Calculations on bismuth at the aluminum position in α-Al2O3 (space group R-3c) (q = +2, defect density 1×10²⁰ cm⁻³, without phonon-carrier scattering) with r²SCAN + T-matrix and Boltzmann transport (remark: this method missed its lab check on dopants that give free carriers; the defect's scattering is probably a little low) yield an avg. phonon-defect relaxation rate 1/τ_def (f = 2 THz) of 6.6 ns⁻¹, an avg. phonon-defect relaxation rate 1/τ_def (f = 3 THz) of 140 ns⁻¹, an avg. phonon-defect relaxation rate 1/τ_def (f = 4 THz) of 510 ns⁻¹, an avg. phonon-defect relaxation rate 1/τ_def (f = 6 THz) of 120 ns⁻¹, an avg. phonon-defect relaxation rate 1/τ_def (f = 8 THz) of 140 ns⁻¹ and an avg. phonon-defect relaxation rate 1/τ_def (f = 12 THz) of 180 ns⁻¹.
Calculations on Mn on Ga's site in alpha-Ga2O3 (space group R-3c) (charge +1, 3 unpaired electrons, no free-carrier scattering, 1e20 defects/cm³) with HSE06 (partly with r²SCAN force constants) + T-matrix and Boltzmann transport (remark: the same calculation in r2SCAN missed its lab check on dopants that give free carriers; the defect's scattering is probably a little low; leaves out scattering by the defect's spin or reorientation) yield an avg. phonon-defect relaxation rate 1/τ_def (f = 1.5 THz) of 0.36 ns⁻¹, an avg. phonon-defect relaxation rate 1/τ_def (f = 2 THz) of 1.4 ns⁻¹, an avg. phonon-defect relaxation rate 1/τ_def (f = 3 THz) of 12 ns⁻¹, an avg. phonon-defect relaxation rate 1/τ_def (f = 4 THz) of 39 ns⁻¹, an avg. phonon-defect relaxation rate 1/τ_def (f = 6 THz) of 33 ns⁻¹ and an avg. phonon-defect relaxation rate 1/τ_def (f = 8 THz) of 58 ns⁻¹.
Calculations on nickel at the indium position in cubic In2O3 (S6-symmetric In site, charge -1, 2 unpaired electrons, free-carrier scattering excluded, 1×10²⁰ defects cm⁻³) with PBEsol (partly with r²SCAN force constants) + T-matrix and Boltzmann transport (remark: the same calculation in r2SCAN missed its lab check on dopants that give free carriers; the defect's scattering is probably a little low; leaves out scattering by the defect's spin or reorientation) yield an avg. phonon-defect relaxation rate 1/τ_def (f = 0.5 THz) of 0.0094 ns⁻¹, an avg. phonon-defect relaxation rate 1/τ_def (f = 1 THz) of 0.14 ns⁻¹, an avg. phonon-defect relaxation rate 1/τ_def (f = 1.5 THz) of 0.74 ns⁻¹, an avg. phonon-defect relaxation rate 1/τ_def (f = 2 THz) of 2.5 ns⁻¹, an avg. phonon-defect relaxation rate 1/τ_def (f = 3 THz) of 25 ns⁻¹ and an avg. phonon-defect relaxation rate 1/τ_def (f = 4 THz) of 40 ns⁻¹.
With r²SCAN + T-matrix and Boltzmann transport, we obtain for molybdenum at the indium position in w-InN (q = +3, defect density 1×10²⁰ cm⁻³, without phonon-carrier scattering) (remark: this method missed its lab check on dopants that give free carriers; the defect's scattering is probably a little low; the change in the bonds probably reaches beyond the atoms calculated) an avg. phonon-defect relaxation rate 1/τ_def (f = 0.5 THz) of 0.021 ns⁻¹, an avg. phonon-defect relaxation rate 1/τ_def (f = 1 THz) of 0.37 ns⁻¹, an avg. phonon-defect relaxation rate 1/τ_def (f = 1.5 THz) of 2.2 ns⁻¹, an avg. phonon-defect relaxation rate 1/τ_def (f = 2 THz) of 9.1 ns⁻¹, an avg. phonon-defect relaxation rate 1/τ_def (f = 3 THz) of 67 ns⁻¹ and an avg. phonon-defect relaxation rate 1/τ_def (f = 4 THz) of 90 ns⁻¹.